crystal & space group & case & method & formation enthalpy [eV atom⁻¹] & observed \\
\hline
SrMgTaN$_{3}$ & No. 63 & - & r2SCAN & -1.33 & - \\
MgZn$_{4}$Se$_{5}$ & No. 31 & - & r2SCAN & -0.95 & - \\
LiLa$_{7}$Ta$_{7}$IO$_{32}$ & No. 1 & - & r2SCANh & -3.18 & - \\
zircon-type HoVO$_{4}$ & - & - & r2SCAN+rVV10 & -3.36 & - \\
La$_{6}$(OH)As$_{5}$F & No. 10 & NSP calculation & r2SCAN+D4 & -2.03 & - \\
Pb$_{7}$SnTe$_{8}$ & No. 2 & - & r2SCAN+rVV10 & -0.46 & - \\
Sr3Y8CrF32 & P1 & - & r2SCAN0 & -4.41 & - \\
TaMo$_{2}$Te$_{4}$ & No. 2 & - & r2SCAN & -0.30 & - \\
FeRuAl$_{2}$ & No. 225 & - & r2SCAN & -0.47 & - \\
epsilon-Bi2O3 & Pccn & - & PBEsol & -1.23 & Bi2O3 (P21/c): formation enthalpy -573.9 kJ/mol \\
LaVO$_{4}$ & No. 88 & - & r2SCAN+U & -3.20 & - \\
Zn$_{8}$Ga$_{4}$NbSb$_{3}$N$_{16}$ & No. 1 & - & HSEsol & -0.27 & - \\
Sr$_{3}$SiO$_{5}$ & No. 140 & - & r2SCAN & -3.21 & - \\
Na$_{3}$VO$_{4}$ & No. 121 & - & r2SCAN+U & -2.27 & Na3VO4 (phase not stated): formation enthalpy -420 kcal/mol (298 K) \\
In$_{7}$AsP$_{6}$ & No. 119 & - & r2SCAN+rVV10 & -0.35 & - \\
Ti$_{4}$Nb$_{2}$Re$_{4}$Hg$_{3}$ & No. 139 & - & r2SCAN & -0.28 & - \\
La$_{10}$Zn$_{6}$O$_{21}$ & No. 4 & - & r2SCAN+U & -3.05 & - \\
CaPd$_{2}$O$_{5}$ & No. 63 & - & r2SCAN & -1.19 & - \\
Mg$_{16}$Cd$_{7}$GeSe$_{8}$S$_{16}$ & No. 6 & - & HSEsol & -1.23 & - \\
Li3InSiSe5 & Pna21 & - & r2SCAN+rVV10 & -1.01 & - \\
CaBi$_{4}$O$_{9}$ & No. 147 & - & r2SCAN+rVV10 & -1.31 & - \\
K$_{4}$Be$_{3}$O$_{5}$ & No. 15 & - & r2SCAN & -2.20 & - \\
YZrFe$_{6}$B$_{4}$ & No. 47 & - & r2SCAN & -0.26 & - \\
rhombohedral BaNiO3 (barium nickel trioxide) & R-3m, rhombohedral & - & r2SCAN+U & -1.82 & - \\
Li3Ca2PN4 & P21 & - & r2SCAN & -1.06 & - \\
Hf$_{3}$N$_{4}$ & No. 62 & - & r2SCAN & -1.81 & - \\
Ga23TaB8N32 & P1 & - & HSE06 & -0.51 & - \\
Ag$_{3}$O & No. 162 & - & r2SCAN & -0.13 & - \\
Hf$_{3}$B$_{5}$Bi & No. 164 & NSP calculation & r2SCAN & -0.91 & - \\
La$_{2}$HfO$_{5}$ & No. 62 & - & r2SCAN & -3.79 & - \\
Hf3Pd4As4 & Pm & - & r2SCAN & -0.85 & - \\
KSiF5 & Cm & - & r2SCAN+rVV10 & -3.40 & - \\